DFT results

## Ir(111) with a quarter monolayer of O adsorbed at fcc hollows in a (2×2) pattern, surface Ir atom (bonded to H and 9 Ir, and to B of the adsorbate; 1.1 Å below the adsorbate-free surface's top heavy atom) beside reacted B2H6 (split into B2H4 (on Ir and O) and 2 × H (on Ir)), coverage 0.98 × 10¹⁴ cm⁻²
PBEsol ΔSCF on r²SCAN+rVV10 geometries results
remark: its lab check passed, but had no case like this; other products may be lower
core-level Ir 4f7/2 binding energy (from the Fermi level, calibrated to one measured line): 60.49 eV
core-level Ir 4f7/2 binding-energy shift (relative to the substrate's own line): -0.32 eV